compound & case & method & remark & result \\
\hline
ZrO$_{2}$($\bar{1}$11) (monoclinic, clean surface) & ordered monolayer of the amine C10H6F17N (R-NH2 → RNH2*, R = 1H,1H,2H,2H-perfluorodecyl), 2.25 molecules/nm², 1 per cell & rev-vdW-DF2 & this kind of calculation missed its lab check; such changes were mostly too negative & Φ$_{coated}$ − Φ$_{uncoated}$ (step in E$_{vac}$ at zero band bending) -0.63 eV \\
bare (111)-oriented rhodium surface & ordered monolayer of the thiol C10H5F17S (R-SH → RS* + ½ H2, R = 1H,1H,2H,2H-perfluorodecyl), 2.68 molecules/nm², 1 per cell & BEEF-vdW on rev-vdW-DF2 geometries & this kind of calculation missed its lab check; such changes were mostly too negative & work function shift ΔΦ on coating -0.08 eV \\
clean β-Ga$_{2}$O$_{3}$ (010) surface & ordered monolayer of the thiol C4H10S (R-SH → RS* + H*, R = butyl, H* on a surface anion), 2.91 molecules/nm², 2 per cell & rev-vdW-DF2 & this kind of calculation missed its lab check; such changes were mostly too negative & Φ$_{coated}$ − Φ$_{uncoated}$ (step in E$_{vac}$ at zero band bending) -1.14 eV \\
bare RuAl(110) & ordered monolayer of the thiol C6H6S (R-SH → RS* + ½ H2, R = phenyl), 3.19 molecules per nm², 2 per cell & BEEF-vdW on rev-vdW-DF2 geometries & this kind of calculation missed its lab check; r2SCAN+rVV10's magnetism here may be an artefact; such changes were mostly too negative; a ring has leant over, and binds through its carbons & work function shift ΔΦ on coating -1.14 eV \\
bare Ti(0001) & ordered monolayer of the thiol C12H26S (R-SH → RS* + ½ H2, R = dodecyl), 4.49 molecules per nm², 1 per cell & r2SCAN+rVV10 on rev-vdW-DF2 geometries & this kind of calculation missed its lab check; r2SCAN+rVV10's magnetism here may be an artefact; such changes were mostly too negative; without spin, though the layer may be magnetic & work function shift ΔΦ on coating -2.17 eV \\
bare Al(111) & ordered monolayer of C6H6O (R-OH → RO* + ½ H2, R = phenyl), 4.15 molecules per nm², 2 per cell & r2SCAN+rVV10 on rev-vdW-DF2 geometries & this kind of calculation missed its lab check; such changes were mostly too negative; a thicker slab binds a little more weakly & work function shift ΔΦ on coating -0.26 eV \\
hydroxylated monoclinic HfO$_{2}$($\bar{1}$11) with 2.3 terminal and 2.3 bridging OH per nm² & ordered monolayer of the aminosilane C14H16F17NSi (O-H* + R-SiMe2(NMe2) → O-SiMe2R* + HNMe2, R = 1H,1H,2H,2H-perfluorodecyl), 2.29 molecules/nm², 1 per cell & rev-vdW-DF2 & this kind of calculation missed its lab check; such changes were mostly too negative & Φ$_{coated}$ − Φ$_{uncoated}$ (step in E$_{vac}$ at zero band bending) 0.83 eV \\
4H-SiC(0001), with one OH on each top Si atom & ordered monolayer of the aminosilane C12H29NSi (O-H* + R-SiMe2(NMe2) → O-SiMe2R* + HNMe2, R = octyl), 3.05 molecules per nm², 1 per cell & optB88-vdW on rev-vdW-DF2 geometries & this kind of calculation missed its lab check; on the hexagonally stacked one of this polytype's two terraces; such changes were mostly too negative; the uncoated slab has two close forms, which differ in work function & Φ$_{coated}$ − Φ$_{uncoated}$ (step in E$_{vac}$ at zero band bending) -0.07 eV \\
pristine (110) face of NiAl & ordered monolayer of the phosphonic acid C12H24F3O3P (R-PO(OH)2 → RPO3H* + ½ H2, R = 12,12,12-trifluorododecyl), 4.33 molecules/nm², 1 per cell & r2SCAN+rVV10 on rev-vdW-DF2 geometries & this kind of calculation missed its lab check; such changes were mostly too negative & work function shift ΔΦ on coating -0.29 eV \\
bare Mo(110) & ordered monolayer of the amine C6H7N (R-NH2 → RNH2*, R = phenyl), 4.09 molecules per nm², 2 per cell & r2SCAN+rVV10 on rev-vdW-DF2 geometries & this kind of calculation missed its lab check; such changes were mostly too negative & work function shift ΔΦ on coating -2.24 eV \\
bare GaN(10-10) & ordered monolayer of the alcohol C8H18O (R-OH → RO* + H*, R = octyl, H* on a surface anion), 2.43 molecules per nm², 2 per cell & rev-vdW-DF2 & this kind of calculation missed its lab check; such changes were mostly too negative & Φ$_{coated}$ − Φ$_{uncoated}$ (step in E$_{vac}$ at zero band bending) -0.29 eV \\
bare (10$\bar{1}$0)-oriented ruthenium surface & ordered monolayer of the phosphonic acid C4H11O3P (R-PO(OH)2 → RPO3H* + ½ H2, R = butyl), 4.36 molecules/nm², 1 per cell & BEEF-vdW on rev-vdW-DF2 geometries & this kind of calculation missed its lab check; such changes were mostly too negative & work function shift ΔΦ on coating -1.36 eV \\
clean tetragonal W$_{2}$N(001) with the β-Mo$_{2}$N structure & ordered monolayer of the thiol C18H38S (R-SH → RS* + ½ H2, R = octadecyl), 3.64 molecules/nm², 2 per cell & r2SCAN+rVV10 on rev-vdW-DF2 geometries & this kind of calculation missed its lab check; such changes were mostly too negative & work function shift ΔΦ on coating -0.59 eV \\
pristine (110) surface of rutile TiO$_{2}$ & ordered monolayer of the phosphonic acid C2H7O3P (R-PO(OH)2 → RPO3H* + H*, R = ethyl, H* on a surface anion), 3.49 molecules/nm², 2 per cell & r2SCAN+rVV10 on rev-vdW-DF2 geometries & this kind of calculation missed its lab check; sensitive to the slab's thickness; such changes were mostly too negative; protons moved, so the layer isn't quite the equation's product & Φ$_{coated}$ − Φ$_{uncoated}$ (step in E$_{vac}$ at zero band bending) -1.65 eV \\
bare Ir(111) & ordered monolayer of the sulfonic acid C12H26O3S (R-SO3H → RSO3* + ½ H2, R = dodecyl), 4.49 molecules per nm², 2 per cell & optB88-vdW on rev-vdW-DF2 geometries & this kind of calculation missed its lab check; such changes were mostly too negative; noisy by about 0.05 eV & work function shift ΔΦ on coating -1.93 eV \\
bare Cu(100) & ordered monolayer of the sulfonic acid C4H10O3S (R-SO3H → RSO3* + ½ H2, R = butyl), 3.94 molecules per nm², 1 per cell & optB88-vdW on rev-vdW-DF2 geometries & this kind of calculation missed its lab check; such changes were mostly too negative; noisy by about 0.05 eV & work function shift ΔΦ on coating -1.95 eV \\
bare (111)-oriented nickel surface & ordered monolayer of the phosphonic acid C6H7O3P (R-PO(OH)2 → RPO3H* + ½ H2, R = phenyl), 3.21 molecules/nm², 1 per cell & optB88-vdW on rev-vdW-DF2 geometries & this kind of calculation missed its lab check; such changes were mostly too negative; noisy by about 0.05 eV & work function shift ΔΦ on coating -1.58 eV \\
bare (111)-oriented silver surface & ordered monolayer of the alkyne C12H5F17 (R-C≡CH → RCC* + ½ H2, R = 1H,1H,2H,2H-perfluorodecyl), 3.47 molecules/nm², 1 per cell & r2SCAN+rVV10 on rev-vdW-DF2 geometries & this kind of calculation missed its lab check; such changes were mostly too negative & work function shift ΔΦ on coating 0.43 eV \\
bare (111)-oriented platinum surface & ordered monolayer of the phosphonic acid C12H27O3P (R-PO(OH)2 → RPO3H* + ½ H2, R = dodecyl), 5 molecules/nm², 1 per cell & rev-vdW-DF2 & this kind of calculation missed its lab check; such changes were mostly too negative; includes a rearrangement of the surface & work function shift ΔΦ on coating -2.36 eV \\
bare AlN(10-10) & ordered monolayer of the thiol C12H10S (R-SH → RS* + H*, R = biphenyl-4-yl, H* on a surface anion), 4.32 molecules per nm², 2 per cell & optB88-vdW on rev-vdW-DF2 geometries & this kind of calculation missed its lab check; such changes were mostly too negative & Φ$_{coated}$ − Φ$_{uncoated}$ (step in E$_{vac}$ at zero band bending) -0.63 eV \\
hydroxylated rutile SnO2(110), with 4.7 terminal OH and 4.7 bridging OH per nm² & ordered monolayer of the silanetriol C8H20O3Si (O-H* + R-Si(OH)3 → O-Si(OH)2R* + H2O, R = octyl), 4.66 molecules/nm², 2 per cell & rev-vdW-DF2 & this kind of calculation missed its lab check; sensitive to the slab's thickness; such changes were mostly too negative; the silanes aren't cross-linked & Φ$_{coated}$ − Φ$_{uncoated}$ (step in E$_{vac}$ at zero band bending) -0.05 eV \\
bare (1$\bar{1}$02)-oriented α-Al$_{2}$O$_{3}$ substrate & ordered monolayer of the amine C10H6F17N (R-NH2 → RNH2*, R = 1H,1H,2H,2H-perfluorodecyl), 3.08 molecules/nm², 3 per cell & BEEF-vdW on rev-vdW-DF2 geometries & this kind of calculation missed its lab check; such changes were mostly too negative & Φ$_{coated}$ − Φ$_{uncoated}$ (step in E$_{vac}$ at zero band bending) -1.02 eV \\
pristine (100) face of TiN & ordered monolayer of the amine C4H11N (R-NH2 → RNH2*, R = butyl), 3.2 molecules/nm², 2 per cell & optB88-vdW on rev-vdW-DF2 geometries & this kind of calculation missed its lab check; such changes were mostly too negative; noisy by about 0.05 eV; its size may be too small, as electrons can leak through the layer & work function shift ΔΦ on coating -1.43 eV \\
Si(111), with one OH on each top Si atom & ordered monolayer of the aminosilane C14H16F17NSi (O-H* + R-SiMe2(NMe2) → O-SiMe2R* + HNMe2, R = 1H,1H,2H,2H-perfluorodecyl), 3.13 molecules/nm², 2 per cell & r2SCAN+rVV10 on rev-vdW-DF2 geometries & this kind of calculation missed its lab check; such changes were mostly too negative & Φ$_{coated}$ − Φ$_{uncoated}$ (step in E$_{vac}$ at zero band bending) 0.78 eV \\
bare tetragonal SrTiO3(001), SrO-ended & ordered monolayer of the carboxylic acid C11H5F17O2 (R-COOH → RCOO* + H*, R = 1H,1H,2H,2H-perfluorodecyl, H* on a surface anion), 3.3 molecules per nm², 1 per cell & optB88-vdW on rev-vdW-DF2 geometries & this kind of calculation missed its lab check; such changes were mostly too negative & Φ$_{coated}$ − Φ$_{uncoated}$ (step in E$_{vac}$ at zero band bending) 3.29 eV \\
bare (110)-oriented tantalum surface & ordered monolayer of the thiol C11H24OS (R-SH → RS* + ½ H2, R = 11-hydroxyundecyl), 3.72 molecules/nm², 2 per cell & rev-vdW-DF2 & this kind of calculation missed its lab check; such changes were mostly too negative & work function shift ΔΦ on coating -2.04 eV \\
bare (0001)-oriented cobalt surface & ordered monolayer of the alcohol C10H5F17O (R-OH → RO* + ½ H2, R = 1H,1H,2H,2H-perfluorodecyl), 3.81 molecules/nm², 2 per cell & optB88-vdW on rev-vdW-DF2 geometries & this kind of calculation missed its lab check; such changes were mostly too negative; noisy by about 0.05 eV & work function shift ΔΦ on coating 0.34 eV \\
bare (111)-oriented gold surface & ordered monolayer of the carboxylic acid C12H22O2 (R-COOH → RCOO* + ½ H2, R = undec-10-enyl), 3.92 molecules/nm², 2 per cell & rev-vdW-DF2 & this kind of calculation missed its lab check; such changes were mostly too negative; without the herringbone reconstruction & work function shift ΔΦ on coating -0.59 eV \\
pristine (100) face of ZrN & ordered monolayer of the thiol C4H10S (R-SH → RS* + ½ H2, R = butyl), 3.82 molecules/nm², 2 per cell & optB88-vdW on rev-vdW-DF2 geometries & this kind of calculation missed its lab check; such changes were mostly too negative; noisy by about 0.05 eV & work function shift ΔΦ on coating 0.84 eV \\
bare CoSi2(111), ending in a Si-Co-Si trilayer & ordered monolayer of the carboxylic acid C13H26O2 (R-COOH → RCOO* + ½ H2, R = dodecyl), 3.28 molecules/nm², 2 per cell & r2SCAN+rVV10 on rev-vdW-DF2 geometries & this kind of calculation missed its lab check; such changes were mostly too negative & work function shift ΔΦ on coating -2.49 eV \\
pristine (100) face of MgO & ordered monolayer of the carboxylic acid C11H5F17O2 (R-COOH → RCOO* + H*, R = 1H,1H,2H,2H-perfluorodecyl, H* on a surface anion), 3.79 molecules/nm², 2 per cell & r2SCAN+rVV10 on rev-vdW-DF2 geometries & this kind of calculation missed its lab check; such changes were mostly too negative & Φ$_{coated}$ − Φ$_{uncoated}$ (step in E$_{vac}$ at zero band bending) 2.93 eV \\
pristine (110) surface of rutile GeO$_{2}$ & ordered monolayer of the phosphonic acid C12H27O3P (R-PO(OH)2 → RPO3H* + H*, R = dodecyl, H* on a surface anion), 2.8 molecules/nm², 1 per cell & r2SCAN+rVV10 on rev-vdW-DF2 geometries & this kind of calculation missed its lab check; sensitive to the slab's thickness; such changes were mostly too negative & Φ$_{coated}$ − Φ$_{uncoated}$ (step in E$_{vac}$ at zero band bending) -2.44 eV \\